| Formula | System | Functional | Remark | log10(r$_{net}$ / s⁻¹) per site at 150 °C, competing reactions neglected | log10(r$_{net}$ / s⁻¹) per site at 250 °C, competing reactions neglected | log10(r$_{net}$ / s⁻¹) per site at 350 °C, competing reactions neglected |
|---|---|---|---|---|---|---|
| a-SiO$_{2}$ with a surface OH coverage of 4.1 per nm² | reaction [C2HN3]H* + RuO4 → [C2HN3]ORuO2(OH)* at a full inhibitor layer of 1,2,4-triazole (bound by triazole + OH* → C2H2N3* + H2O; 3.4 per nm²), less one molecule per cell,, cell footprint 1.45 nm², gas pressure set to 10 Pa | transition-state theory on rev-vdW-DF2//r2SCAN+rVV10 | not checked against measurements; from a constrained structure, not a true saddle; one patch of a glass that a learned potential made; the slab has a lower form; with estimated vibrations | -6.9 | -5.6 | -4.7 |